First-principles data

InGe7 in P-43m by r²SCAN -> density 5.30 g/cm³, energy above competing phases 95 meV/atom, states at Fermi level 0.40 per eV per atom
GaAl4GeSb4 in I-4, tetragonal by r²SCAN -> density 4.36 g/cm³, energy above competing phases 59 meV/atom, cohesive energy 3.28 eV/atom, states at Fermi level 0.31 per eV per atom
KSr2SbTe4 in R-3m, rhombohedral by r2SCAN+rVV10 -> density 4.75 g/cm³, cohesive energy 3.39 eV/atom, states at Fermi level 0.077 per eV per atom
MgBrCl in P3m1 by r2SCAN+rVV10 -> density 3.19 g/cm³, energy above competing phases 11 meV/atom, cohesive energy 3.49 eV/atom
CaNi2Ge2 in I4/mmm, tetragonal by GGA-PBEsol -> density 6.26 g/cm³, states at Fermi level 0.60 per eV per atom
Li2WO3(TeO3) in R3, rhombohedral by r²SCAN -> density 5.74 g/cm³ [experiment: Li2WO3(TeO3) (P21/c): density = 5.729 g/cm³ (calculated from unit cell)]
Li2PtSb in F-43m, cubic by GGA-PBEsol -> density 8.88 g/cm³, states at Fermi level 0.31 per eV per atom
V3Pt in P4/mmm, tetragonal, treated as non-magnetic by r²SCAN -> density 10.55 g/cm³, cohesive energy 5.25 eV/atom, states at Fermi level 1.116 per eV per atom
Li4BaCu2 in P4/mmm, tetragonal by r²SCAN -> density 3.27 g/cm³, energy above competing phases 103 meV/atom, cohesive energy 2.22 eV/atom, states at Fermi level 0.43 per eV per atom
ScOs2Sb in Fm-3m, cubic by r²SCAN -> density 14.01 g/cm³, energy above competing phases 351 meV/atom, cohesive energy 5.91 eV/atom, states at Fermi level 0.01 per eV per atom
LiSbSe2 in Cm, monoclinic by r²SCAN -> density 4.87 g/cm³, energy above competing phases 9 meV/atom, cohesive energy 3.00 eV/atom
NaOs2O5Cl2 in I4/mmm, tetragonal by r²SCAN -> density 5.87 g/cm³, energy above competing phases 111 meV/atom, cohesive energy 4.53 eV/atom, states at Fermi level 0.61 per eV per atom
Y2O2S in P63/mmc by r²SCAN -> density 4.87 g/cm³, energy above competing phases 6 meV/atom, cohesive energy 6.89 eV/atom [experiment: Y2O2S (P-3m1): density = 4.86 g/cm³]
Cs4Te2Se3S in Pc by r2SCAN+rVV10 -> density 4.64 g/cm³, energy above competing phases 2 meV/atom, cohesive energy 2.97 eV/atom
LuPt2In in Fm-3m, cubic by r²SCAN -> density 15.18 g/cm³, energy above competing phases 40 meV/atom, cohesive energy 5.54 eV/atom, states at Fermi level 0.40 per eV per atom
CsZn4SnAs2 in P-6m2, hexagonal by r²SCAN -> density 5.64 g/cm³, energy above competing phases 58 meV/atom, cohesive energy 2.21 eV/atom, states at Fermi level 0.19 per eV per atom